Computed values

Q: What does DFT (r2SCAN) give for CsGaSe<sub>2</sub>-mC64?
A: The compression modulus is 25 GPa.

Q: What does DFT (r2SCAN) give for Ni2 P3 Si3 (12-32) (R-3) (treated as non-magnetic)?
A: The γ<sub>surf</sub> is 1.2 J m-2.

Q: What does hybrid DFT (HSE06) give for MgBeAlSi2P5 (P1)?
A: The calculated band-gap energy is 2.3 eV.

Task: estimate the DFT (r2SCAN) result for the (0001) surface plane of hafnium lead carbide Hf<sub>3</sub>Pb<sub>2</sub>C<sub>2</sub> (P-3m1).
Answer: γ<sub>surf</sub> 0.1 J m-2

Q: What does DFT (r2SCAN) give for the cesium thorium iridium germanide CsThIr<sub>4</sub>Ge<sub>4</sub> (P4/nmm)?
A: The compression modulus is 63 GPa.

Task: estimate the hybrid DFT (HSE06) result for bismuth(III) oxide (I-43d).
Answer: calculated minimum direct energy gap 3.93 eV
In the lab, Bi2O3 (β, tetragonal, P-421c) shows a band gap of 2.58 eV.

Task: estimate the DFT (r2SCAN) result for intermetallic MoCo<sub>3</sub>Ni<sub>8</sub> (R-3m).
Answer: mass per unit volume 9.35 g/cm³, decomposition energy ΔE<sub>d</sub> (compound minus competing phases) 120 meV per atom, atomization energy per atom 4.66 eV/atom and density of states at the Fermi level 1.07 per eV per atom

Task: estimate the DFT (r2SCAN) result for the titanium tungsten carbide Ti<sub>4</sub>WC<sub>5</sub> (P6<sub>3</sub>/mmc).
Answer: heat of formation -0.8 eV/atom